DFT results

reaction Ru(C2H5)Cp(CO)2* → Ru(C2H5)Cp(CO)* + CO* on Ru(0001) precovered with 1.3 (Cp) per nm², 1.59 nm² cell by rev-vdW-DF2 -> Ru–C distance in the transition state, breaking bond 2.38 Å, magnitude of the imaginary vibrational wavenumber at the saddle point, slab kept rigid 51 1/cm, Bader charge on the adsorbate in the transition state (net) -0.82 e, change in forward activation energy on including zero-point energy -0.03 eV
the reaction Ru(CH2C(CH)CH2)* → Ru* + CH2C(CH)CH2* on Ru/Si-terminated CsCl-type RuSi(110) by rev-vdW-DF2 -> Ru–C distance in the transition state, breaking bond 2.47 Å, magnitude of the imaginary vibrational wavenumber at the saddle point, slab kept rigid 135 1/cm, Bader charge on the adsorbate in the transition state (net) -2.00 e, change in forward activation energy on including zero-point energy -0.06 eV